First-principles data

Within r²SCAN, a lanthanum-on-gadolinium substitution in GdV2O4 [I41/amd] (1 of 4 replaced) (remark: not the ground state; doubtful: it includes the strain energy of another functional's geometry) is found to have a substitution energy of 0.17 eV.

A lutetium-on-cadmium substitution in chalcopyrite CdGeAs2 [I-42d] (1 of 8 replaced) was studied in optB86b-vdW (remark: doubtful: it includes the strain energy of another functional's geometry), where its substitution energy equals -0.73 eV.

B substituting for Ga (next to 1 As and 3 P) in InGa3P3As [Amm2] (1 in 12) was studied in SevenNet-l3i5 (machine-learned potential), where its substitution energy equals 1.46 eV.

Within PBEsol, a molybdenum-on-platinum substitution in L10 CoPt (1 of 16 replaced) (remark: doubtful) is found to have a substitution energy of 0.17 eV.

Within HSE06, Ga substituting for Mg (site 2 of 5) in Mg14InSn [P4/mmm] (1 in 28) is found to have a substitution energy of -0.30 eV.

Within PBEsol, V substituting for Ag in alpha′-Ag3In [Pm-3m] (1 in 24) (remark: doubtful) is found to have a substitution energy of 1.14 eV.

P substituting for O (site 4 of 4) in Zn3Ta2O8 [C2/c] (1 in 16) was studied in SevenNet-0 (machine-learned potential), where its substitution energy equals 4.83 eV.

A gallium-on-aluminum substitution in SrNiAl2 [R-3m] (1 of 16 replaced) was studied in r²SCAN, where its substitution energy equals -0.19 eV.

A phosphorus-on-nitrogen substitution (next to 2 Nb and 4 Ti) in Ti3Nb2C2N3 [I4/mmm] (1 of 15 replaced) was studied in SevenNet-l3i5 (machine-learned potential), where its substitution energy equals 1.77 eV.

Within r²SCAN, a mercury-on-aluminum substitution in MgCu6Al [P-6m2] (1 of 6 replaced) is found to have a substitution energy of 1.34 eV.

A germanium-on-silicon substitution in wurtzite-stannite Cu2CdSiS4 (1 of 4 replaced) was studied in PBEsol, where its substitution energy equals 0.91 eV.

Within HSE06, a bismuth-on-molybdenum substitution (site 3 of 3) in TaMo3Se8 [Pm] (1 of 6 replaced) (remark: doubtful: it includes the strain energy of another functional's geometry) is found to have a substitution energy of 4.25 eV.

A vanadium-on-silicon substitution in γ-Nb5Si3 (1 of 12 replaced) was studied in PET-OMat-S (machine-learned potential), where its substitution energy equals 2.11 eV.

Within r2SCAN+rVV10, an iridium-on-magnesium substitution in Mg2PN3 [Cmc21] (1 of 12 replaced) is found to have a substitution energy of 5.75 eV.

Within PBEsol, a fluorine-on-nitrogen substitution in MAX-phase Ti2AlN (1 of 8 replaced) is found to have a substitution energy of 1.41 eV.

Within r2SCAN+SOC, a hafnium-on-titanium substitution in Ti2InS [R-3m] (1 of 14 replaced) (remark: doubtful: it includes the strain energy of another functional's geometry) is found to have a substitution energy of 0.19 eV.